formula	space group	functional	remark	ΔEf [eV atom⁻¹]
NiCu2Hg	P4/mmm	MACE-MPA-0 (machine-learned potential)	-	0.14
CoFe	C2/m, monoclinic	DFT (PBE)	-	-0.02
In4Ga3Sb6As	R3m, rhombohedral	DFT (PBEsol)	-	-0.09
Y3Sc3InN7	R3m	DFT (PBEsol)	doubtful: it includes the strain energy of another functional's geometry	-1.64
ordered Hf0.5Zr0.5O2	Cmmm, orthorhombic	DFT (PBE)	-	-3.46
ordered In0.5Al1.5O3	Cm, monoclinic	DFT-LDA	doubtful: it includes the strain energy of another functional's geometry	-2.74
NbAg7	Im-3m, cubic	PW91	doubtful: it includes the strain energy of another functional's geometry	0.36
AuScH4	Cmmm	DFT-LDA	doubtful: it includes the strain energy of another functional's geometry	-0.20